Computed values

pyrochlore lanthanum hafnium oxide | DD-r²SCANH with spin-orbit coupling | calculated band gap: 6.86 eV [lab value: La2Hf2O7 (pyrochlore, Fd-3m): optical gap = 5.55 eV (film, indirect, annealed at 950 C, transmittance Tauc plot)]
sodium hexafluorohafnate(IV) (Na₂HfF₆) (space group P1̄) | r2SCAN | density: 4.89 g/cm³ | cohesive energy: 5.19 eV/atom
NdRh₄B₄ (space group P4₂/nmc) | r2SCAN (remark: 4f moments left out) | net moment: 0.00 μB per atom
ZnTe, doped with 10^19.38 cm⁻³ P, grown at 1000 °C with anion share 0.2 | VASP (PBEsol with hybrid band edges) | log10 of the holes per cm³: 19.35 | log10 of the compensating charge per cm³: 18.25 | supersaturation: -0.0122 eV
ZnBeS₂ (space group P4̄m2) | DD-RSH-CAM with spin-orbit coupling | calculated excess of the least direct gap over the band gap by DD-RSH-CAM: 0.05 eV
sodium-doped ZnSe containing 8 mol% ZnS, with a dopant concentration of 10^17 cm⁻³, after growth in 10^−1 bar of hydrogen at 775 °C and anion share 1 followed by annealing at 500 °C | Our DFT code (r²SCAN) (remark: hydrogen from H2 or its compound with the anion, whichever gives it the lower chemical potential) | log10 of the holes per cm³: 17.32 | supersaturation: -0.271 eV
K2PtF6 (space group P-3m1) | r²SCAN+rVV10 | hole self-trapping energy: 0.87 eV | depth of the self-trapped hole's level: 1.96 eV
AcMg₂Pd₂ (space group P4/nmm) | r2SCAN | net moment: 0.00 μB per atom